Computed values

the reaction Al(CH3CH(CH2)CH3)3* → Al(CH3CH(CH2)CH3)2* + CH3CH(CH2)CH3* on Al/Sc-terminated Al3Sc(111) precovered with 5.4 I per nm², 2.03 nm² cell by r2SCAN+rVV10//rev-vdW-DF2 (remark: the same calculation in rev-vdW-DF2 missed its lab check on clean surfaces' barriers; the saddle has no imaginary mode on a rigid slab; any barrier to entering the layer is left out) → transition-state energy relative to the gas-phase reactant 0.10 eV
reaction Rh(Me-amd)(CO)2* → Rh(Me-amd)(CO)* + CO* on Rh(111) precovered with 11.4 Al per nm², 1.57 nm² cell, Me-amd: N,N'-dimethylacetamidinate by r2SCAN+rVV10//rev-vdW-DF2 (remark: the same calculation in rev-vdW-DF2 missed its lab check on clean surfaces' barriers; the layer has a lower arrangement that the search missed; the barrier may be far too high, as the path may not begin at the reactant's lowest pose; the surface itself rearranges; the search may have missed a lower arrangement of the layer; only an estimate, as no saddle converged; the slab's lower magnetic state isn't used) → transition-state energy relative to the gas-phase reactant -3.78 eV
decomposition of SiHCl₃* to SiCl₃* + H* over Co/Si-terminated CoSi(100) in the presence of coadsorbed CO (3.4 nm⁻²), 1.17 nm² of surface per periodic cell by RPBE//rev-vdW-DF2 (remark: an earlier saddle may be higher) → transition-state energy relative to the gas-phase reactant 0.42 eV
CH₃CH(CH₃)OH* dissociating to CH₃C(CH₃)OH* + H* on Ru(0001) at 1.9 chd/nm², 1.59 nm² cell, chd: 1,3-cyclohexadiene by RPBE//rev-vdW-DF2 (remark: any barrier to entering the layer is left out) → transition-state energy relative to the gas-phase reactant 1.47 eV